| Compound | System | Method | Remark | Switching-induced shift of the electron injection barrier (P away from minus toward the electrode) [eV] | Effective interfacial screening length [angstrom] |
|---|---|---|---|---|---|
| ferroelectric o-phase (Pca21) Hf0.5Zr0.5O2 (001) layer between two grounded Ti-terminated TiN (111) contacts | 8 cation planes thick, ordered alloy, rock-salt TiN strained to fit the film, single domain, polarization counted from cubic fluorite, with Ga in place of all the outermost cations and 1/2 O removed for each outermost cation at its top interface, at the bottom electrode | r2SCAN+rVV10 | this method missed its lab check; an interface reacted; includes any change in the interface's bonding | 0.62 | 0.059 |